Calculated properties

[r2SCAN meta-GGA] MoZnSr2N4 in #59: electron mass (along b) = 0.63 m_e, electron mass (along a) = 0.70 m_e, electron mass (along c) = 3.3 m_e